Compound; Space group; Functional; Unsigned quadrupole coupling constant (QCC) of K [MHz]; Highest K NQR frequency [MHz]; EFG V_zz (W) [×10²¹ V/m²]; EFG asymmetry parameter η at the W site
rubidium potassium tungsten chloride (Rb2KWCl8); P-1, no. 2; r²SCAN+U+rVV10; 6.46; 3.35; 22.2; 0.22